{"compound": "HfZrO4", "space_group": "Pc", "system": "Zn on Hf's site, polar orthorhombic phase, Hf and Zr in alternate (001) planes, charge -2", "method": "r²SCAN", "Bader charge of one O atom 3.2 Å from the defect center [e]": -1.32, "Bader charge of one Zr atom 3.3 Å from the defect center [e]": 2.66, "Bader charge of one Zr atom 3.4 Å from the defect center [e]": 2.67, "average Bader charge of 2 Zr atoms 3.5 Å from the defect center [e]": 2.67, "Bader charge of one Hf atom 3.6 Å from the defect center [e]": 2.66, "Bader charge of one O atom 3.6 Å from the defect center [e]": -1.32}
{"compound": "ZnO (zinc oxide)", "system": "point defect Os_Zn, charge state +2", "method": "r²SCAN", "average Bader charge of 3 O atoms 1.9 Å from the defect center [e]": -1.12, "Bader charge of one O atom 2.1 Å from the defect center [e]": -1.19, "Bader charge of one O atom 2.2 Å from the defect center [e]": -1.21, "average Bader charge of 2 Zn atoms 3.0 Å from the defect center [e]": 1.27, "Bader charge of one Zn atom 3.1 Å from the defect center [e]": 1.27, "average Bader charge of 7 Zn atoms 3.4 Å from the defect center [e]": 1.28}
{"compound": "OH-terminated α-cristobalite SiO₂(101) bearing 4.9 single Si–OH groups per square nanometer", "system": "O atom (in C7H5O2Ru; bonded to C; one of 2 alike) of the adsorbed product of the step O-H* + RuCpEt(CO)2 → O-Ru(C5H5)(CO)2* + C2H6, coverage = 0.61/nm2", "method": "r²SCAN on r²SCAN+rVV10 geometries", "remark": "the product may have lower forms", "initial-state Bader charge of O (no core hole) [e]": -1.12, "QTAIM charge of O in the presence of the core hole, including the hole's charge [e]": -0.67, "Bader electrons gained by the adsorbate upon core-hole creation (overestimates the charge transfer)": 0.13, "spread of the O 1s initial-state shifts across like atoms (highest minus lowest) [eV]": 0.24}
{"compound": "m-ZrO₂", "system": "point defect Se_O, charge 0, on the O site with 3 Zr at 2.05 to 2.16 Å, atom: O with 4 Zr at 2.08 to 2.28 Å, 4.4 Å from the defect", "method": "r²SCAN", "ground-state partial charge on oxygen from Bader analysis [e]": -1.34, "change in O Bader charge relative to the perfect crystal [e]": 0.02}
{"compound": "AlN(101̄0) surface with every topmost Al capped by one NH₂ and every topmost N by one H", "system": "O atom (in C3H9AlNO; bonded to C and Al; accepting 2 H bonds from N) of the adsorbed product of the step N-AlMe(OiPr)* + NH3 → N-Al(NH2)(OiPr)* + CH4 (earlier: AlMe2(OiPr) monomer binds at N-H and loses Me as CH4), coverage = 1.08/nm2", "method": "r²SCAN on r²SCAN+rVV10 geometries", "remark": "the product may have lower forms", "initial-state Bader charge of O (no core hole) [e]": -1.38, "QTAIM charge of O in the presence of the core hole, including the hole's charge [e]": -0.79, "Bader electrons gained by the adsorbate upon core-hole creation (overestimates the charge transfer)": 0.15}
{"compound": "bare monoclinic HfO2(001)", "system": "O atom (in C5H7O2; bonded to C, and to Hf of the surface; accepting an H bond from O) of reacted acetylacetone (enol) (split into C5H7O2 (on Hf) and H (on O)), coverage 0.95 per nm²", "method": "r²SCAN on r²SCAN+rVV10 geometries", "remark": "the surface is metastable, as it has a lower form; other products may be lower", "initial-state Bader charge of O (no core hole) [e]": -1.26, "QTAIM charge of O in the presence of the core hole, including the hole's charge [e]": -0.75, "Bader electrons gained by the adsorbate upon core-hole creation (overestimates the charge transfer)": 0.20}
{"compound": "α-Al₂O₃", "space_group": "R3̄c", "system": "C_Al–V_O complex, charge state +3", "method": "r²SCAN", "Bader charge of one O atom 3.6 Å from the defect center [e]": -1.67, "Bader charge of one Al atom 4.2 Å from the defect center [e]": 2.48, "average Bader charge of 2 O atoms 4.3 Å from the defect center [e]": -1.69, "Bader charge of one O atom 4.5 Å from the defect center [e]": -1.69, "Bader charge of one Al atom 4.5 Å from the defect center [e]": 2.49}
{"compound": "Ru(0001) (clean surface)", "system": "O atom (in C9H9O3Ru; bonded to C; one of 3 alike) of the adsorbed product of the step Ru(dmbd)(CO)3 → C9H9O3Ru* + H* (Ru(dmbd)(CO)3 dissociates at a C-H bond of one of the diene's methyls; dmbd = 2,3-dimethylbutadiene), coverage = 0.99/nm2", "method": "r²SCAN on r²SCAN+rVV10 geometries", "remark": "the product may have lower forms; a charge-transfer final state, so the main line may lie higher", "QTAIM charge of O in the presence of the core hole, including the hole's charge [e]": -0.73, "Bader electrons gained by the adsorbate upon core-hole creation (overestimates the charge transfer)": 0.85}
{"compound": "cassiterite (SnO₂)", "system": "point defect S_O, charge 0, atom: O with 3 Sn at 1.94 to 2.04 Å, 4.2 Å from the defect", "method": "r²SCAN", "ground-state partial charge on oxygen from Bader analysis [e]": -1.28, "change in O Bader charge relative to the perfect crystal [e]": 0.01}
{"compound": "bixbyite In₂O₃", "system": "Sn_In–V_In complex, net charge -2, on 6-fold In (In–O distance 2.18 Å) and 6-fold In (In–O distances 2.13 to 2.23 Å) sites", "method": "r²SCAN", "Bader charge of one O atom 3.6 Å from the defect center [e]": -1.30, "average Bader charge of 2 O atoms 3.9 Å from the defect center [e]": -1.25, "average Bader charge of 2 In atoms 4.4 Å from the defect center [e]": 1.93, "Bader charge of one In atom 5.0 Å from the defect center [e]": 1.93}
{"compound": "fluorinated anatase TiO2(101), with 5.2 terminal F and 5.2 bridging F per nm²", "system": "surface O atom (bonded to 3 Ti; 2.0 Å below the surface's top heavy atom; one of 6 alike)", "method": "r²SCAN on r²SCAN+rVV10 geometries", "initial-state Bader charge of O (no core hole) [e]": -1.16, "QTAIM charge of O in the presence of the core hole, including the hole's charge [e]": -0.75}
{"compound": "InGaZnO₄ (indium gallium zinc oxide)", "space_group": "P2/m", "system": "Al_Ga–V_In complex, Ga and Zn ordered in rows, charge -3, on the In site with 6 O at 2.15 to 2.21 Å, atom: O with 1 Al at 1.78 Å and 2 In at 2.12 Å, 1.8 Å from the defect", "method": "r²SCAN", "ground-state partial charge on oxygen from Bader analysis [e]": -1.42, "change in O Bader charge relative to the perfect crystal [e]": -0.12}